Calculated properties

Calculations on Hf(Sc) in orthorhombic ScTiCu4Al2 (Fddd) (on 1 of 4 sublattice sites) with HSE yield a mean density of states in a window of roughly ±0.4 eV centred on EF of 0.261 states/eV per atom.

Calculations on In3GaSb4 (C2) with HSE yield a mean density of states in a window of roughly ±0.4 eV centred on EF of 0.369 states/eV per atom.

Calculations on Zn(In) in tetragonal Pd9In2Sb (P4/mmm) (on 1 of 8 sublattice sites) with r²SCAN yield a mean density of states in a window of roughly ±0.4 eV centred on EF of 0.587 states/eV per atom.

With HSE, we obtain for Li(Au) in hexagonal Hf3Co2Au3 (P-62m) (on 1 of 9 sublattice sites) a mean density of states in a window of roughly ±0.4 eV centred on EF of 0.399 states/eV per atom.

Calculations on Cu4TeSe5 (Pmmn) with r2SCAN+rVV10 yield a mean density of states in a window of roughly ±0.4 eV centred on EF of 0.562 states/eV per atom.

With HSE, we obtain for C(Zn) (q = 0) in hexagonal Nb4AuZnC2 (P-6m2) (32-atom supercell) a mean density of states in a window of roughly ±0.4 eV centred on EF of 0.367 states/eV per atom.

In experiments on Fe3Ga (Fm-3m), the ordered moment is 2.18 μB (for Fe, 298 K, site D). Calculations on L12 Fe3Ga with r2SCAN+rVV10 yield a mean density of states in a window of roughly ±0.4 eV centred on EF of 0.438 states/eV per atom, a DOS spin polarization near EF of -45.17 % and a largest single-site spin moment (m_max) of 2.577 μ_B.

Calculations on Ga(Ag) (q = 0) in hexagonal AgGa3Al (P6_3mc) (40-atom supercell) with r²SCAN (remark: doubtful) yield a mean density of states in a window of roughly ±0.4 eV centred on EF of 0.313 states/eV per atom.

Calculations on Ag(Cu) in monoclinic YCu2O4 (C2/c) (on 1 of 8 sublattice sites) with GGA-PBEsol (remark: doubtful: it relaxed to a cell whose proportions differ from the given one's by over 8%) yield a mean density of states in a window of roughly ±0.4 eV centred on EF of 0.387 states/eV per atom, a DOS spin polarization near EF of 24.20 %, a net spin magnetization integrated over the cell of 3.443 μ_B and a largest single-site spin moment (m_max) of 0.310 μ_B.

Calculations on Sn substituting for Al in YPt2Al3 (P-3m1) (1 in 27) with optB88-vdW yield a mean density of states in a window of roughly ±0.4 eV centred on EF of 0.380 states/eV per atom.

Calculations on trigonal LaAu2AgAl2 (P-3m1) with BEEF-vdW yield a mean density of states in a window of roughly ±0.4 eV centred on EF of 0.509 states/eV per atom.

With HISS, we obtain for Re(Mo) in trigonal MoN (molybdenum mononitride) (P3m1) (on 1 of 18 sublattice sites) a mean density of states in a window of roughly ±0.4 eV centred on EF of 0.384 states/eV per atom.